First-principles data

crystal & symmetry & system & functional & remark & surface energy [J/m²] \\
\hline
InPd$_{4}$Sc$_{3}$ & Im-3m & (321)-oriented surface & DFT (r2SCAN) & - & 1.3 \\
Bi$_{3}$Se$_{2}$ & R-3m & (0001)-oriented surface & r2SCAN+rVV10 & - & 0.3 \\
MoSiU & Pnma & (012)-oriented surface & DFT (r2SCAN) & - & 2.0 \\
La3Ru8B6 & Fmmm & (010) surface & DFT (r2SCAN) & - & 1.7 \\
BrClPt & R-3m & (0001)-oriented surface & r2SCAN+rVV10 & - & 0.2 \\
Ag$_{2}$Ga$_{2}$HfZr & P-6m2 & (10-12)-oriented surface & DFT (r2SCAN) & - & 1.5 \\
Li3Sc5Te8 & R-3m & (01-15) surface & DFT (r2SCAN) & - & 0.5 \\
Ti3CN2 & Immm & (010) surface & DFT (r2SCAN) & - & 1.6 \\
Sb$_{2}$SiZn & I-42d & (116)-oriented surface & DFT (r2SCAN) & - & 0.6 \\
B2 PdZr & - & (210)-oriented surface & DFT (LDA) & - & 1.9 \\
As$_{16}$Be$_{8}$HfSn$_{7}$ & I-4 & (112)-oriented surface & DFT (r2SCAN) & - & 0.9 \\
C$_{4}$Hf$_{5}$O & I4/m & (001)-oriented surface & DFT (r2SCAN) & - & 1.8 \\
LiNiO$_{4}$Sn & Imma & (103)-oriented surface & DFT (r2SCAN) & may be polar & 1.3 \\
Fe$_{4}$Mn & Fmmm & (110)-oriented surface & DFT (r2SCAN) & - & 2.3 \\
SmAgAs2 & Pnma & (411) surface & DFT (r2SCAN) & - & 0.9 \\
Ta$_{6}$Zn$_{7}$ & R-3m & (0001)-oriented surface & DFT (r2SCAN) & - & 2.2 \\
Hf$_{3}$Si$_{2}$ & P4/mbm & (221)-oriented surface & DFT (r2SCAN) & - & 2.2 \\
Al$_{3}$Ca$_{2}$Si & P6/mmm & (0001)-oriented surface & DFT (r2SCAN) & - & 1.0 \\
Cu$_{6}$Ge & R-3m & (0001)-oriented surface & DFT (r2SCAN) & - & 1.4 \\
Co$_{13}$Fe$_{2}$ & C2/m & (111)-oriented surface & DFT (r2SCAN) & - & 2.8 \\
TiV2Mo & Immm & (013) surface & r2SCAN+rVV10 & - & 2.7 \\
MnCo3Ge2 & P-3m1 & (0001) surface & DFT (r2SCAN) & - & 1.4 \\
Ge$_{3}$Lu$_{5}$ & P6$_{3}$/mcm & (0001)-oriented surface & DFT (r2SCAN) & - & 1.3 \\
Rb3CuSe2 & R-3c & (10-10) surface & r2SCAN+rVV10 & - & 0.4 \\